{"formula": "HfZrO4 (HZO)", "sg": "Pc", "case": "Si_{Hf}–Al_{Hf} complex, chemically ordered alloy", "xc": "HSE06 hybrid DFT", "remark": "some electrons of Al_Hf–Si_Hf(-3) may be the host's own; shallow levels aren't counted", "min. stable charge state [e]": -3}
{"formula": "FeSbO2F2", "sg": "C2/c", "case": "neutral O vacancy, O-rich", "xc": "r²SCAN+U", "change in net magnetic moment [Bohr magnetons]": 0.0}
{"formula": "InSbO4 (indium antimonate)", "sg": "P2_1/c", "case": "Ni_{In} defect, optimal growth conditions for forming the defect", "xc": "r²SCAN with HSE06 band edges", "energy of formation for net charge +1 with the electron chemical potential at the VBM [eV]": 0.28, "energy of formation for net charge 0 with the electron chemical potential at the VBM [eV]": 1.25, "energy of formation for net charge -1 with the electron chemical potential at the VBM [eV]": 3.05}
{"formula": "Ba2Mg3F10", "sg": "C2/m", "case": "self-trapped hole", "xc": "r2SCAN meta-GGA", "E_trap [eV]": 1.97, "trap level above the valence band edge [eV]": 4.89, "distortion energy E_dist [eV]": 2.92}